[PBE] K2SeBr3Cl3 (R3m, No. 160), SL with (m, n) = (1, 1) (remark: doubtful): CBM effective mass = 0.50 m0
[r2SCAN] MoWS2Se2 (P-6m2, No. 187), SL with (m, n) = (1, 1): CBM effective mass = 0.63 m0
[rev-vdW-DF2] PdBrCl (P2/c, No. 13), SL with (m, n) = (2, 2): CBM effective mass = 0.68 m0
[PBEsol] AgAuO (Cmme): CBM effective mass = 0.42 m0
[LDA] Sn2TeS3 (C2, No. 5): CBM effective mass = 0.32 m0
[rev-vdW-DF2] germanium carbide (P-6m2, No. 187): CBM effective mass = 0.38 m0
[r2SCAN] BiTeF (P6_3mc, No. 186) (remark: doubtful): CBM effective mass = 0.30 m0
[LDA] AlGaPAs (Pmm2), 1 + 1 superlattice: CBM effective mass = 0.31 m0
[PBEsol] KLiTe (P4/nmm, No. 129): CBM effective mass = 0.24 m0
[LAK] Cu2ScGaO4 (P-3m1, No. 164), SL with (m, n) = (1, 1): CBM effective mass = 0.51 m0
[PBE] NaAgCl2 (P4/nmm, No. 129), SL with (m, n) = (2, 2): CBM effective mass = 0.36 m0
[PBE] Na2BiSbS3Te (Cm, No. 8), SL with (m, n) = (3, 3): CBM effective mass = 0.22 m0